DFT results

PBE+D3(BJ) predicts that a sheet of In2SeS [R3m, no. 160] (3-layer) has a mean distance to the nearest neighbour of 2.593 Å, a height between the outermost atoms of 21.64 Å and a mean spacing of the layers of 8.184 Å.
DFT-PBE predicts that a neutral O interstitial (O_i) in W2S3Se [P3m1, no. 156] (relative to the pure elements, supercell of 36 atoms) (remark: doubtful: it includes the strain energy of another functional's geometry) has a defect formation energy of 1.24 eV.
DFT (LDA) gives a sheet of CdCl2 [R-3m] (3 layers) an electron affinity of 4.76 eV.
PBE+rVV10L predicts that the C54 titanium disilicide(0 0 1) surface (4.3 Å slab) has a work function of 4.02 eV. Experiment gives TiSi2 (Fddd) a work function of 3.95 eV.
revPBE+D3(BJ) gives AlIn3Sb3As [R3m] (remark: doubtful: the gap is so narrow that the bands may be crossed or inverted) a computed band gap of 0.14 eV.
DFT-PBEsol gives the CuPt-ordered InGaAs2(11-20) surface (4.2 Å slab) a surface energy of 0.47 J/m².
HSE06@PBE predicts that a sheet of In5GaSe4S2 [Cm] (1 layer) (remark: doubtful) has an electron affinity of 4.13 eV.
DFT (r2SCAN) gives the AgPd2AuSn2(10-10) surface [P-3m1, no. 164] (8.0 Å slab) (remark: doubtful: the cells may differ in a second way, such as a distortion that only some of them made, so their differences needn't come from the stated change) a work function of 4.54 eV.
HSE06@PBE gives a sheet of SnGeS2 [Pmc2_1, no. 26] (2-layer) (remark: doubtful) an ionization potential of 4.56 eV.
PBE+D3(BJ) predicts that a sheet of Al2SeS [R3m, no. 160] (2-layer) has a cleavage energy of 0.29 J/m².
DFT-PBEsol predicts that EuZn2P2 [P-3m1, no. 164] (remark: doubtful) has a density of states within about 0.4 eV of the Fermi level of 0.539 states/eV per atom and a spin polarisation near the Fermi level of 75.25 %.
r²SCAN+D3(BJ) predicts that a sheet of In6Te2Se3S [Cm] (2 layers) has a mean distance to the nearest neighbour of 2.651 Å, a height between the outermost atoms of 14.57 Å and a mean spacing of the layers of 8.745 Å.
optB88-vdW gives a sheet of berndtite (tin(IV) sulfide) [P-3m1, no. 164] (2-layer) a computed smallest direct gap of 1.650 eV. As measured, bulk SnS2 (CdI2 type (C6), P-3m1) has a smallest direct gap of 2.88 eV (direct transition, optical absorption).
MS2 predicts that a (111) film of Na2S (disodium sulfide) (≈11-Å-thick layer) has an ionization potential of 4.17 eV.
rev-vdW-DF2 gives a neutral Ga-on-In antisite defect (Ga_In) (site 3 of 3) in InGaSe2 [P3m1, no. 156] (relative to the pure elements, supercell of 36 atoms) a defect formation energy of -0.25 eV.
DFT-PBEsol predicts that the ZrTiSi2(0 1 0) surface [P2_1/m, no. 11] (7.4 Å slab) has a computed band gap of 0.00 eV.
rSCAN gives YBa2Cu3O7 [Pmmm, no. 47] (remark: doubtful) a density of states within about 0.4 eV of the Fermi level of 0.326 states/eV per atom.
DFT-PBEsol predicts that a substitutional Al impurity at the Sn site (Al_Sn) in a sheet of NbSnS4 (with 16.7% aluminum) (remark: doubtful) has a density of states within about 0.4 eV of the Fermi level of 0.290 states/eV per atom.
DFT (LDA) gives the ZrHfC2(10-10) surface [R-3m, no. 166] (3.8 Å slab) an ionization potential of 3.87 eV.
DFT (LDA) gives the Ga3Al2Sb5(11-20) surface [R3m, no. 160] (4.4 Å slab) an electron affinity of 4.03 eV.
MACE-MPA-0 (machine-learned potential) predicts that the (110) surface of CoNiSi2 [Pmc21] (8.2 Å film) has a surface energy of 1.72 J/m².
DFT-PBEsol gives cubic sodium bismuthide a volume of 27.4 Å³ per atom.
DFT-PBEsol predicts that a neutral Al vacancy (site 1 of 3) in InAl3N4 [Cm] (32-atom cell, from the pure elements) has a defect formation energy of 8.93 eV.
DFT-PBEsol gives Ga6As3PSb2 [P1, no. 1] a volume of 24.0 Å³ per atom.
PET-OMAD-S (machine-learned potential) predicts that the fluorite-type barium chloride(1 1 0) surface (15.5 Å slab) has a surface energy of 0.26 J/m².
DFT-PBEsol predicts that the SrAu2As2(1 0 0) surface [P4/nmm, no. 129] (9.0 Å slab) has a work function of 4.28 eV.
DFT (r2SCAN) predicts that the GaAlNP(11-20) surface [P3m1, no. 156] (3.5 Å slab) has an electron affinity of 2.98 eV.
DFT-PBE predicts that the B1 lead(II) telluride(1 1 0) surface (9.1 Å slab) has an electron affinity of 3.59 eV. In experiments on PbTe (cubic, Fm-3m), the electron affinity is 4.6 eV (298 K).
EAM (force field) predicts that Mo2Pt3Au3 [P4mm, no. 99] has a volume of 16.4 Å³ per atom.
DFT-PBE predicts that the Sc2S2Se(1 0 0) surface [I-4m2, no. 119] (7.5 Å slab) (remark: doubtful: it includes the strain energy of another functional's geometry) has a surface energy of 0.35 J/m².
PBE0+D3(BJ) predicts that chalcopyrite CuAlSe2 [I-42d] has a computed band gap of 2.76 eV. In experiments on it, the band gap is 2.6 eV.
WC predicts that the wurtzite silicon carbide(11-20) surface (hydrogen-terminated film, 9.3 Å thick) has an ionization potential of 5.08 eV.